Calculated properties

formula, symmetry, system, functional, remark, result
MnCoNi6, C2/m, +0.5% equibiaxial strain in (001), DFT (PBE), -, net moment 1.1 μB per atom
ZnHgSeTe, R3m, -, MACE-MPA-0 (machine-learned potential), -, bulk modulus 41 GPa
PbSiGe2, P3m1, -, MACE-MPA-0 (machine-learned potential), -, lowest optical phonon at the zone centre (negative if imaginary) 31.43 cm⁻¹
Cd2SeTe, P-4m2, -, PET-OMat-S (machine-learned potential), without LO-TO splitting, top optical phonon 153 cm⁻¹
Y5Co2Al2, Pbam, -, DFT (PBE), -, volume 23 Å³ per atom
MnCoAs, P4/nmm, -, DFT (PBE), -, net moment 1.0 μB per atom
LiLaAg2, P4/mmm, uniaxial strain ∥ [110]: +1.6%, rSCAN, -, "density of states within about 0.2 eV of the Fermi level 0.640 states/eV per atom; mean Fermi velocity 5.302 10⁵ m/s; energy relative to the unstrained cell 0.392 meV/atom; uniaxial stress, positive in tension 0.365 GPa"
ordered Ge0.75Si0.25, R3m, +2.4% equibiaxial strain in (11-20), DFT (r2SCAN), -, lowest optical phonon at the zone centre (negative if imaginary) 76.43 cm⁻¹